Calculated properties

r2SCAN+rVV10 predicts that a neutral vacant cadmium site in TlCuCd2S4 (Pmn21) (Cd-rich conditions) has an E_f of 2.5 eV. DFT-r2SCAN gives a neutral Si vacancy in Cs2BeSiTe2Se2 (C2) (Si-rich) an E_f of 1.9 eV. DFT-r2SCAN predicts that a neutral vacant oxygen site in Ra3AcHf2Zr2O12 (Pn-3m) (O-rich conditions) has an E_f of 7.0 eV. r2SCAN+U predicts that a neutral vacant oxygen site in Li6BaHf2Ti6O20 (R-3) (O-rich conditions) has an E_f of 5.5 eV. r2SCAN+rVV10 predicts that a neutral vacant tellurium site in Sr3MgCdSb2Te2 (R3m) (Te-rich conditions) has an E_f of 4.7 eV. DFT-r2SCAN predicts that a neutral vacant tantalum site in trilithium tantalate (I-43m) (Ta-rich conditions) has an E_f of 14.1 eV. DFT-r2SCAN predicts that a neutral vacant platinum site in HfPt5Si (P4/mmm) (Pt-rich conditions) has an E_f of 1.8 eV. r2SCAN+rVV10 gives a neutral vacant tellurium site in Ca3Mg2As2Te2 (P-3m1) (Te-rich conditions) an E_f of 4.6 eV. DFT-r2SCAN predicts that a neutral vacant nickel site in Lu15Co16Ni17 (F-43m) (Ni-rich conditions) has an E_f of -0.1 eV.